Formula  Case  Method  Remark  a$_{iso}$(²⁷Al) [MHz]  b(²⁷Al) = (A$_∥$ − A$_{iso}$)/2 [MHz]
sapphire (Al$_2$O$_3$)  Y incorporated on the Al sublattice neighboring Y incorporated on the Al sublattice ($\mathrm{Y_{Al}}$–$\mathrm{Y_{Al}}$), charge +1, spin 1/2, about C1 symmetry, nucleus: Al with 6 O at 1.85 to 1.97 Å, 1.88 Å from the atom with the most spin  r2SCAN on HSE06 geometries  the isotropic part lacks core polarization  -13.4  0.63
wurtzite AlN  Y incorporated on the Al sublattice neighboring O incorporated on the N sublattice ($\mathrm{Y_{Al}}$–$\mathrm{O_{N}}$), charge 0, spin 1/2, about C1 symmetry, nucleus: Al with 4 N at 1.85 to 1.90 Å, 5.37 Å from the atom with the most spin  HSE06  this charge is never the stable one; the isotropic part lacks core polarization  14.2  0.73